Computed values

| Formula | Space group | Case | Method | Remark | Result |
|---|---|---|---|---|---|
| orthorhombic Co3FeMn2P3 | Amm2 | - | LDA | doubtful: the average over energy may be far from the value at the Fermi level itself, and can even change the other way | density of states within about 0.4 eV of the Fermi level 0.749 states/eV per atom; spin polarisation near the Fermi level -26.62 % |
| NbMoCN | R3m | W substituting for Mo, 1 in 7 | GGA-PBE | - | lattice constant a 3.145 Å; lattice constant c 15.26 Å; mean distance from the doped site to its 3 nearest neighbours 2.096 Å; change in volume per atom 0.064 % |
| cubic V2CoO4 | Fd-3m | neutral oxygen vacancy defect (Va_O), 28-atom supercell, elemental reference states | GGA-PBEsol | doubtful | defect formation energy 4.62 eV |
| hexagonal CdMgCaS3 | P-62m | - | GGA-PBE | - | hole mass (harmonic mean over directions) 0.698 m_e |